rev-vdW-DF2 gives a single H adatom on clean GaN(10-10) (remark: the same calculation in r2SCAN+rVV10 missed its lab check on barriers; the saddle lies beneath the surface) an Ea for hopping along the second-fastest diffusion direction of 2.160 eV.
rev-vdW-DF2 predicts that a single C adatom on clean InP(110) (remark: the same calculation in r2SCAN+rVV10 missed its lab check on barriers; the adatom is only metastable, as it can enter the surface; the adatom is metastable, as it's lower once it enters or rearranges the surface; it may sink or react before it hops; the saddle lies beneath the surface) has an Ea for hopping along the second-fastest diffusion direction of 1.366 eV.
r2SCAN+rVV10 predicts that a single Au adatom on W(100) (remark: this method missed its lab check on barriers; the program warned about an electronic state; the slab's magnetism may be an artefact) has an Ea for hopping along the second-fastest diffusion direction of 0.493 eV.
HSE06//r2SCAN+rVV10 gives a single Au adatom on clean InAs(110) (remark: the same calculation in r2SCAN+rVV10 missed its lab check on barriers; the adatom is metastable, as it's lower once it enters or rearranges the surface; the saddle lies beneath the surface; the program warned about an electronic state) an Ea for hopping along the second-fastest diffusion direction of 1.056 eV.